Calculated properties

Formula & Space group & System & Functional & Mean density of states in a window of roughly ±0.2 eV centred on E_F [states/eV per atom] & ΔE vs. the undeformed cell [meV atom⁻¹] & Uniaxial stress σ (positive in tension) [GPa] \\
\hline
Ta2Nb2CN3 & Cm, no. 8 & ε_[100] = -2%, uniaxial & DFT-PBEsol & 0.310 & 7.505 & -11.27 \\